Simulation summary

Q: What does DFT (PBE) give for an ordered CoGe0.5Si0.5(100) slab (P21, No. 4) (13.4 Å thick layer)?
A: The theoretical electronic band gap is 0.00 eV.